DFT results

formula; space group; system; method; remark; ΔE_sub [eV]
Cr; Pm-3n; Zr substituting for Cr (12-fold site), 1 in 32; optB88-vdW; doubtful: it includes the strain energy of another functional's geometry; 2.15
WMo2CrN4; P-6m2, no. 187; carbon substitutional on nitrogen (next to 3 Mo and 3 W), 1 in 16; N12; -; 0.09